Calculated properties

| formula | symmetry | system | theory | thermoelectric power at 900 K and a carrier density of 1e+18 cm⁻³ [μV K⁻¹] | thermoelectric power at 900 K and a carrier density of 1e+19 cm⁻³ [μV K⁻¹] | thermoelectric power at 900 K and a carrier density of 1e+20 cm⁻³ [μV K⁻¹] | thermoelectric power at 900 K and a carrier density of 1e+21 cm⁻³ [μV K⁻¹] |
|---|---|---|---|---|---|---|---|
| y-yttrium disilicate | - | mobile electrons | r2SCAN with spin–orbit coupling | -593 | -396 | -208 | -74 |
| terbium bismuthide (TbBi) | Fm-3m | hole-type charge carriers | HSE06 | -13 | -13 | -11 | 12 |
| monoclinic Sr2CdWO6 | - | hole-type charge carriers | r2SCAN with spin–orbit coupling | 853 | 655 | 456 | 259 |
| SbAsO4 | P2_1/m | hole-type charge carriers | HSE06 with spin–orbit coupling | 774 | 575 | 378 | 186 |